tetragonal MoV3C4 (space group P4/mmm)
functional: mBEEF
atomic volume: 9.2 Å^3/atom

monoclinic OsMnSi2 (space group P21)
functional: r²SCAN
crystallographic density Dx: 9.681 g/cm³
mean nearest-neighbour distance: 2.389 Å
cell length a: 4.663 Å
lattice parameter b: 4.745 Å
unit-cell parameter c: 4.673 Å
lattice parameter β (conventional cell): 91.12 deg

Pb2Sn2SeS3 (space group Cmmm)
functional: r2SCAN+rVV10+SOC
atomic volume: 25.8 Å^3/atom

rhombohedral CBrN (space group R3m)
functional: RPA@r2SCAN
formation energy from the elements: 0.45 eV per atom
observed: CBrN (Pmmn): formation enthalpy = 33.58 kcal/mol (298 K)

orthorhombic CCl2F2 (space group Fdd2), pressure: 3 GPa
functional: r2SCAN+D3(BJ)
remark: doubtful
hole eff. mass (directional harmonic avg.): 5.575 mₑ

cubic PdCs2H6 (space group Fm-3m), fixed Rb2PdH6 cell
functional: HSE06
theoretical minimum direct band gap: 4.229 eV
Hill-averaged shear modulus GH: 5.25 GPa
isotropic Young's modulus in the Voigt–Reuss–Hill (VRH) scheme: 14.66 GPa
elastic stiffness c11: 30.33 GPa
elastic stiffness c12: 20.64 GPa
elastic stiffness c44: 5.53 GPa

SrAlGeH (space group P3m1), +2% biaxial strain in the (10-10) plane, other dimensions held
functional: r²SCAN
remark: doubtful: the cell may not be fully relaxed
minimum first-shell distance around H: 1.733 Å
maximum first-shell bond length around hydrogen: 1.733 Å

trigonal Zn2CdO3 (space group P3m1)
functional: PBEsol
atomic volume: 13.2 Å^3/atom

Hf4AuGeC2 (space group P-6m2), +1.5% biaxial strain in the (0001) plane
functional: HSE06
density of states within about 0.2 eV of the Fermi energy: 0.377 states/eV per atom
ΔE vs. the undeformed cell: 6.837 meV/atom
⟨σ∥⟩ (tension positive): 4.600 GPa

Ca3Cu2O5 (space group Immm), -0.5% biaxial strain in the (010) plane
functional: PET-MAD-S 1.6 (machine-learned potential)
atomic volume: 12.0 Å^3/atom

rhombohedral Sn8Si7C (space group R3m)
functional: AK13
theoretical band-gap energy: 0.00 eV

cubic WNaF6 (space group Fm-3m)
functional: PET-OMat-S (machine-learned potential)
Hill-averaged shear modulus GH: 9.01 GPa
isotropic Young's modulus in the Voigt–Reuss–Hill (VRH) scheme: 23.83 GPa
elastic stiffness c11: 52.11 GPa
elastic stiffness c12: 7.58 GPa
elastic stiffness c44: 4.39 GPa
Poisson's ratio (Voigt–Reuss–Hill average): 0.323

C4H5N3O2 (space group P1), +1.5% uniaxial strain along [100]
functional: rMS-RPBEl
theoretical band-gap energy: 2.54 eV

tetragonal N (space group P42/mnm)
functional: HSE06+D3
remark: doubtful: two programs disagree under rev-vdW-DF2
atomic volume: 21.0 Å^3/atom

trigonal RhLiSe2 (space group P-3m1), pressure: 4 GPa
functional: r2SCAN+rVV10
atomic volume: 16.8 Å^3/atom

Ni (space group Im-3m)
functional: PBEsol
remark: doubtful
density of states within about 0.2 eV of the Fermi energy: 1.815 states/eV per atom